crystal	symmetry	functional	ΔE<sub>f</sub> [eV atom⁻¹]	experiment
elemental phosphorus (P)	P6<sub>3</sub>/mmc	optB86b-vdW	0.1	P (red, triclinic): formation enthalpy = -17.6 kJ/mol (298 K)
K<sub>2</sub>P<sub>2</sub>Pd	Cmcm	r²SCAN+rVV10	-0.4	-
NiPd<sub>3</sub>Zn	Cmmm	r2SCAN meta-GGA	-0.2	-
CdZn2V6O12	I41/a	r²SCAN+U	-2.3	-
RbLuMg3Se5	P63mc	r²SCAN+rVV10	-1.6	-
AuCuI<sub>4</sub>	P4<sub>2</sub>/m	HSE06 hybrid DFT	-0.2	-
bismuth(III) iodide (BiI<sub>3</sub>)	P4<sub>2</sub>/m	GGA-PBE	-0.2	BiI3 (R-3): formation enthalpy = -151 kJ/mol (298 K)
niobium(III) nitride (NbN)	R-3m	r2SCAN meta-GGA	-1.2	NbN (phase not stated): formation enthalpy = -59 kcal/mol (298 K)
Cd₂EuSb₂	P-3m1	r2SCAN meta-GGA	-0.6	-
As<sub>2</sub>Cs<sub>2</sub>FeMn	P-4m2	r²SCAN+rVV10	-0.5	-
Co<sub>4</sub>Mg<sub>3</sub>Y<sub>3</sub>	Cmmm	r2SCAN meta-GGA	-0.1	-
AlNaSn<sub>2</sub>	I-42d	GGA-PBE	-0.1	-
Ba<sub>2</sub>InRbS<sub>4</sub>	Ama2	r2SCAN meta-GGA	-1.7	-
CaBeSi	P63/mmc	r2SCAN meta-GGA	-0.4	-
Pt<sub>2</sub>SiY<sub>3</sub>	Pnma	r2SCAN meta-GGA	-1.2	-
PbLa₃N	Pm-3m	GGA-PBE	-0.9	-